Computed values

MgZr2As3Cl (P4/mmm) / MACE-MPA-0 (machine-learned potential) / bulk modulus 66 GPa